First-principles data

compound & space group & case & functional & remark & result & lab value \\
\hline
TiMo$_{3}$Se$_{3}$Te$_{5}$ & P3m1 & (0001)-plane biaxial strain: +1.5% & rev-vdW-DF2 & - & DOS near E$_{F}$ (about ±0.4 eV) 0.274 states/eV per atom; energy relative to the unstrained structure 4.602 meV atom⁻¹; average in-plane stress (tensile positive) 2.153 GPa & - \\
ordered WS$_{0.25}$Te$_{1.75}$ & - & two-dimensional structure & GGA-PBEsol & - & work function 4.3 eV & - \\
ordered GeTe$_{0.75}$S$_{0.25}$ & - & two-dimensional structure & PBE0@PBE & - & electron affinity 2.9 eV & - \\
Ba$_{2}$CoSe$_{2}$O$_{6}$Cl$_{2}$ & Pnnm & uniaxial ε_[010] = -1.5%, ε$_{⊥}$ = 0 & GGA-PBEsol & - & mean nearest-neighbour (NN) spacing 2.011 Å; shortest Co–X distance (X in the first shell) 2.029 Å; maximum distance from Co to its first-shell neighbors 2.029 Å & - \\
CaNi$_{2}$P$_{2}$ & I4/mmm & - & r²SCAN & - & computed band gap 0.0 eV & - \\
ordered AlP$_{0.25}$As$_{0.75}$ & Cm & - & GGA-PBEsol & - & lowest optical-branch frequency at the BZ center (negative for an imaginary mode) 70.55 cm⁻¹; mean high-frequency relative permittivity 9.244; n$_{∞}$ (orientational average) 3.040 & - \\
ScNiAs & F$\bar{4}$3m & - & MACE-MPA-0 (machine-learned potential) & - & lowest optical-branch frequency at the BZ center (negative for an imaginary mode) 205.5 cm⁻¹ & - \\
Sn3Si & P-4m2 & +1.6% uniaxial strain along [110], other dimensions held & GFN1-xTB (tight binding) & - & energy relative to the unstrained structure 2.034 meV atom⁻¹; applied uniaxial stress (σ > 0 for tension) 1.315 GPa & - \\
Cu$_{2}$ScN$_{2}$I & I$\bar{4}$m2 & - & BLYP & - & lowest optical-branch frequency at the BZ center (negative for an imaginary mode) 93.90 cm⁻¹ & - \\
V$_{4}$Zn$_{5}$ & I4/mmm & (001)-plane biaxial strain: +1.6% & GGA-PBEsol & - & unit-cell parameter a 8.871 Å; length of lattice vector c 3.100 Å; calculated density 7.225 g cm⁻³; mean nearest-neighbour (NN) spacing 2.532 Å; shortest V–X distance (X in the first shell) 2.501 Å; maximum distance from V to its first-shell neighbors 3.100 Å & unstrained V4Zn5 (I4/mmm): a = 8.91, c = 3.22 Å \\
Na$_{2}$CaSnO$_{4}$ & C2/m & (010)-plane biaxial strain: -1.6% & LDA & - & atomic volume 12 A^3/atom & - \\
GeSi2 & I-4m2 & - & GFN1-xTB (tight binding) & - & lowest optical-branch frequency at the BZ center (negative for an imaginary mode) 82.07 cm⁻¹ & - \\
Ni$_{6}$In$_{2}$BiSb & Pmm2 & - & PET-OMat-S (machine-learned potential) & without LO-TO splitting & highest-frequency Γ mode without LO–TO splitting 282 cm⁻¹ & - \\
rutile-type CaBr2 & P42/mnm & +2% uniaxial strain along [110] & rSCAN & - & CBM effective mass 0.71 mₑ & - \\
AuAg9In2 & Cmmm & - & r2SCAN+rVV10 & - & DOS near E$_{F}$ (about ±0.4 eV) 0.278 states/eV per atom & - \\
LuAgTe$_{2}$ & I4/mcm & - & SevenNet-0 (machine-learned potential) & - & atomic volume 26 A^3/atom & - \\